First-principles data

La2FeCoO6 in C2/c / PET-OMat-S (machine-learned potential) / cell volume per atom: 11.9 Å³ per atom
TiSi in Cmmm, no. 65 / DFT-PBE (remark: without LO-TO splitting) / highest phonon wavenumber at q = 0 (without LO–TO splitting): 353 cm⁻¹
Zr<sub>3</sub>Si<sub>3</sub>N<sub>8</sub> in R3, no. 146, -0.8% uniaxial deformation along [0001] / DFT-PBE / average Poisson strain: 0.241 %
Zr<sub>2</sub>PbO<sub>3</sub> in P-6m2, no. 187 / DFT-r2SCAN / electronic density of states near the Fermi level (within about 0.2 eV): 0.541 states/eV per atom
wurtzite CuCl in P63mc, +3% biaxial strain in the (0001) plane / B3LYP / calculated band-gap energy: 2.07 eV [experiment: unstrained CuCl (γ): band gap = 3.4 eV (direct)]
MgHgTe<sub>2</sub> in Fd-3m, no. 227 / DFT (LDA) (remark: doubtful: it includes the strain energy of another functional's geometry) / formation energy from the elements: -0.36 eV/atom
Nb<sub>4</sub>ZrCN<sub>4</sub> in R3m, no. 160, external pressure of 7.5 GPa / DFT (LDA) / electronic density of states near the Fermi level (within about 0.2 eV): 0.444 states/eV per atom
Al<sub>4</sub>P<sub>3</sub>N in P-43m, no. 215 / DFT (LDA) / bulk elastic modulus: 106 GPa
Fe3CoTe4 in P-4m2, +3% biaxial strain in the (001) plane, other dimensions held / DFT (LDA) (remark: doubtful) / net magnetization: 0.71 Bohr magnetons per atom
WTaTe<sub>4</sub>, atomically thin sheet, biaxial in-plane strain ε = +0.75% / DFT-PBE / mean distance to the closest neighbouring atom: 2.787 Å / thickness excluding van der Waals radii: 4.280 Å / minimum first-shell distance around Ta: 2.773 Å / distance from tantalum to the furthest atom in its first coordination sphere: 2.959 Å
In<sub>2</sub>GaAsSb<sub>2</sub> in P3m1, no. 156, external pressure of 3 GPa / DFT-PBE / frequency of the lowest Γ-point optical mode (negative values denote imaginary frequencies): 29.09 cm⁻¹
half-Heusler LiMgAs, +0.75% uniaxial deformation along [001] / DFT-PBE (remark: without LO-TO splitting) / highest phonon wavenumber at q = 0 (without LO–TO splitting): 313 cm⁻¹
TiNi in P4/nmm, no. 129, +1% equibiaxial strain in (001) / DFT-r2SCAN / electronic density of states at the Fermi level N(E<sub>F</sub>): 1.180 states/eV per atom / Fermi velocity averaged over the Fermi surface: 2.109 10⁵ m/s
Sc4InN5 in C2/m / DFT-PBEsol / minimum first-shell distance around In: 2.310 Å / distance from indium to the furthest atom in its first coordination sphere: 2.313 Å
P<sub>2</sub>Se<sub>5</sub> in Fdd2, no. 43, (100) biaxial strain, ε<sub>∥</sub> = +2.4%, ε<sub>⊥</sub> = 0 / optB88-vdW (remark: doubtful: the gap is so narrow that the bands may be inverted) / harmonic average of the effective mass of holes over crystal directions: 0.931 m_e
tetrataenite (NiFe) / WC / electronic density of states near the Fermi level (within about 0.2 eV): 0.641 states/eV per atom / Fermi velocity averaged over the Fermi surface: 4.553 10⁵ m/s / spin polarisation of the electronic states near the Fermi level: -26.21 % / highest spin magnetic moment among all atomic sites: 2.542 μ_B [experiment: Fe0.5Ni0.5 (alloy, Fm-3m): ordered moment = 2.54 μB (single crystal, for Fe, 300 K, disordered, neutron scattering)]